Calculations on the reaction Mo(C6H6)2(g) + 2 SiH2I2(g) → MoSi2(s) + 6 C2H2(g) + 2 H2(g) + 4 I(g) with RPBE//rev-vdW-DF2 (remark: this method missed its lab check, putting depositions too far uphill) yield an electronic energy of reaction of 16.58 eV, a reaction Gibbs energy at 200 °C with all gaseous species at partial pressures of 1 bar of 9.98 eV, a reaction Gibbs energy at 300 °C with all gaseous species at partial pressures of 1 bar of 8.72 eV and a reaction Gibbs energy at 400 °C with all gaseous species at partial pressures of 1 bar of 7.45 eV.

With PBEsol ΔSCF on r2SCAN+rVV10 geometries, we obtain for a C atom (bonded to O and Mo, and to 2 Pd of the surface) of intact adsorbed Mo(CO)6 on uncovered (111) face of palladium (coverage 0.95 per nm²) (remark: not checked against measurements; at best metastable, as a reacted form is lower) a C 1s core-level shift (work function of the adsorbate-free surface added) with respect to C bound to O and Mo in gaseous molybdenum hexacarbonyl of -2.40 eV.

With r²SCAN, we obtain for an In atom (neighbours O at 2.11, 2.12, 2.17, 2.19, 2.21 and 2.25 Å; nearest metal In at 3.05 Å; 3.69 Å from the defect) at an O vacancy (charge +2; the missing O was bonded to 2 In and 2 Ga; nearest metals In at 1.8 Å, Ga at 2.1 Å, In at 2.2 Å, Ga at 2.6 Å and Ga at 3.4 Å) in amorphous In-Ga oxide (In:Ga = 2:1) (remark: not checked against measurements; a learned potential made the glass; includes a lasting rearrangement of the glass; without the cell's charged background, about 0.2 eV higher per unit of positive charge; with the core hole its sign may differ) an initial-state In 1s core-level shift (CLS) from the mean In binding energy in the defect-free film of -0.70 eV and an initial-state indium 1s core-electron binding energy minus that of the same atom without the defect of -0.53 eV.

With r²SCAN, we obtain for an O atom (bonded to 1 In and 2 Ga; to 2 In and 2 Ga without the defect; 3.06 Å from the defect) at interstitial H (charge +1; as a hydroxyl; nearest metals In at 2.5 Å, Ga at 2.7 Å, In at 2.7 Å, In at 2.8 Å and Ga at 2.9 Å) in amorphous In-Ga oxide (In:Ga = 1:1) (remark: such values missed their lab check; a learned potential made the glass) a NQCC C_Q for ¹⁷O of 3.36 MHz and an asymmetry ηQ of the quadrupole coupling tensor of 0.78.

Calculations on a Ga atom (bonded to 5 O; 3.51 Å from the defect) at an O vacancy holding one H (charge +1; as H on metal; the missing O was bonded to 3 Ga; nearest metals Ga at 1.9 Å, Ga at 2.0 Å, Ga at 2.3 Å, Ga at 3.4 Å and Ga at 3.4 Å) in amorphous Ga-Zn oxide (Ga:Zn = 5:1) with r²SCAN (remark: such values missed their lab check; a learned potential made the glass) yield a quadrupole interaction constant C_Q of the ⁷¹Ga nucleus of 18.5 MHz and an asymmetry ηQ of the quadrupole coupling tensor of 0.49.

With LAK on r2SCAN geometries, we obtain for an O atom (bonded to 1 In and 2 Ga at 1.83 to 2.20 Å) in amorphous ternary oxide containing indium and gallium in a mole ratio of 1 to 2 (defect-free, quenched sample 7) (remark: such values missed their lab check; a learned potential made the glass) a NQCC C_Q for ¹⁷O of 5.08 MHz.

Calculations on a Si atom (bonded to 4 Si at 2.37 to 2.40 Å; 6.7 Å from the defect's centre; 1.6 Å into the Si from the Si/SiO2 interface at the channel's upper face) at interstitial H (charge -1; 2.7 Å into the amorphous SiO2 from the SiO2/ZrO2 interface nearest the channel's upper face) in a stack of ZrO2/SiO2 on Si(001) with PBEsol ΔSCF on HSE06 geometries (remark: atoms' shifts narrowly missed their lab check; one small model of the interface; the frozen core made Si's shifts 12% too large in test molecules) yield a defect-induced shift in the Si 2p binding energy of the same atom of -0.01 eV, an initial-state contribution to the Si 2p core-level shift relative to the same atom without the defect of -0.01 eV and a final-state relaxation contribution to the Si 2p BE shift vs. the same atom with no defect of 0.00 eV.

With DD-RSH-CAM, we obtain for an Au interstitial defect (Auᵢ) in alpha-BeO (remark: a lower state may be missing; spin-orbit coupling matters here, and is left out; the carriers may be the host's own; less sure for a partly filled d or f shell; a charge may not be stable; the host's gap may be too wide; this method missed its lab check) a (4+/3+) CTL above the VBM of 1.31 eV and a (4+/3+) CTL below the CBM of 10.35 eV.

With LAK on r2SCAN geometries, we obtain for an O atom (bonded to 2 Ga and 2 Zn at 1.87 to 2.21 Å) in amorphous ternary oxide containing gallium and zinc in a mole ratio of 1 to 5 (defect-free, quenched sample 6) (remark: such values missed their lab check; a learned potential made the glass) a NQCC C_Q for ¹⁷O of -1.82 MHz.

With r²SCAN, we obtain for monoclinic (P21/c) ZrO2 with Sr on 3.12% of the cation sites, compensating vacancies on 1.56% of the O sites and uncompensated vacancies on 3.12% of the O sites (stress-free, one quasi-random Zr31SrO61 cell) (remark: not checked against measurements) a smallest pseudocubic lattice constant of 5.154 Å, an intermediate pseudocubic lattice constant of 5.236 Å and a pseudocubic long-axis length of 5.321 Å.

Calculations on Si-site C near the boundary between SiO₂ and polar-face 4H-SiC (1.3 Å into the amorphous SiO2 from interface 2, the C face, (000-1), of 4H-SiC against SiO2, at a site bonded to 4 O) with HSE (remark: one site in one model; involves a charge that breaks a bond of the interface's own; this method missed its lab check) yield a U_eff (q = 0) of 2.74 eV.

Calculations on a Co substitutional on Hf (Co(Hf)) in HfO₂ (space group Pca2₁, no. 29) with r2SCAN with HSE06 band edges (remark: such peaks were too low in GaN; this method missed its lab check on levels) yield a luminescence peak if a centre of charge -1 captures an electron radiatively of 2.70 eV.

Calculations on a Sc–F defect pair (Sc(Hf)–F(O)) in ZrHfO₄ (space group Pc, no. 7) (polar orthorhombic phase, Hf and Zr in alternate (001) planes, charge +1, spin 1/2, on the O site with 2 Hf and 1 Zr at a mean 2.11 Å, about C1 symmetry, nucleus: Sc with 6 O at 2.07 to 2.25 Å and 1 F at 2.15 Å, part of the defect, 2.25 Å from the atom with the most spin) with HSE (remark: transition-metal guests' couplings missed their lab check; a lower, rearranged state exists) yield an a_iso(⁴⁵Sc) of -9.28 MHz and an anisotropic hyperfine constant b of ⁴⁵Sc (A∥ = a + 2b) of 0.87 MHz.

Calculations on dissolved V in IrSi (space group Pnma) (rich limits set by the pure elements or spontaneous vacancies, ignoring other compounds) with RPBE on r2SCAN geometries (remark: not checked against measurements) yield an activation energy for interstitial diffusion at equilibrium under Ir-rich conditions, referenced to the most stable site of 3.13 eV and an activation energy for interstitial diffusion at equilibrium under Si-rich conditions, referenced to the most stable site of 3.70 eV.

With ωB97X-D3(BJ), we obtain for the Hf(OH)I₃ + H₂O → Hf(OH)₂I₂ + HI protolysis transition state in the gas phase (singlet path) a H···I separation in the nascent bond of 1.71 Å and a Mayer bond index for the forming H-I bond of 0.76.

With LAK on r2SCAN geometries, we obtain for Ge-doped diamond (Fd-3m) with [Ge] = 2.8×10²¹ cm⁻³ (1.56 at.% on C sites) (periodic array of neutral dopants, at the undoped r2SCAN lattice, no spin-orbit coupling) (remark: not checked against measurements) a shift of the lowest split CBM level upon doping of -0.062 eV, an unfolding weight of the lowest-energy CBM sublevel of 54 %, a shift with doping of the next-to-lowest level of the split conduction band minimum (CBM) of 0.036 eV and a spectral weight of the second-lowest level formed by splitting of the conduction band edge Ec of 41 %.